Task: estimate the ωB97M-V//r2SCAN+rVV10 result for the reaction Ru(chd)(CO)2* + H2 → RuH(CO)2(chd·H)* (and then RuC8H10O2 leaves to the gas) on amorphous HfO2 at an OH density of 6.7 per nm² with adsorbed Ru(chd)(CO)2*, formed by loss of CO from Ru(chd)(CO)3 (A = 1.19 nm² per cell) (remark: not checked against measurements; one patch of a glass that a learned potential made).
Answer: reaction energy from the separated reactants to the adsorbed products -0.37 eV, E(separated products) − E(separated reactants) 0.73 eV and byproduct desorption energy, E_des 1.10 eV

Task: estimate the transition-state theory on r2SCAN+rVV10 result for the reaction C4H7O* + H2O → butanal + OH* at a full inhibitor layer of butanal (bound by butanal → C4H7O* + ½ H2; 5.6 per nm²) on clean (100)-oriented TiN surface (at a gas pressure of 10 Pa, in a 1.78 nm² simulation cell) (remark: this method missed its lab check on layers' densities and losses; includes a rearrangement of the surface; other bonds change too; the loss may only thin the layer).
Answer: log10 of the net turnover frequency in s⁻¹ at 150 °C, neglecting competing reactions 4.7, log10 of the net turnover frequency in s⁻¹ at 250 °C, neglecting competing reactions 4.6, log10 of the net turnover frequency in s⁻¹ at 350 °C, neglecting competing reactions 4.4 and log10 of the net turnover frequency in s⁻¹ at 450 °C, neglecting competing reactions 4.1

Q: What does r2SCAN+rVV10 give for the reaction Co(CO)3(NO) → Co(CO)3* + NO* at a full inhibitor layer of (dimethylamino)trimethylsilane (bound by SiMe3(NMe2) → SiC5H14N* + ½ H2; 1.9 per nm²) on clean Ru(0001) surface (A = 1.57 nm² per cell) (remark: not checked against measurements; the inhibitors move aside, over an unknown barrier)?
A: The reaction energy from the separated reactants to the adsorbed products is -3.66 eV.

Task: estimate the transition-state theory on optB88-vdW//r2SCAN+rVV10 result for H2 adsorbed on a full inhibitor layer of aniline (bound by aniline → C6H6N* + ½ H2; 2.7 per nm²) on clean W(110) surface (A = 1.48 nm² per cell) (remark: r2SCAN+rVV10 missed its lab check on layers' densities and losses).
Answer: Arrhenius activation energy of molecular desorption at 250 °C 0.00 eV, log10(k_des/s⁻¹) for molecular desorption at 150 °C 12.6, log10(k_des/s⁻¹) for molecular desorption at 250 °C 12.6, log10(k_des/s⁻¹) for molecular desorption at 350 °C 12.6 and log10(k_des/s⁻¹) for molecular desorption at 450 °C 12.5